SrCa3Ge2O8 (space group Amm2) / HSE06 / mean distance from Sr to its 9 nearest neighbours: 2.599 Å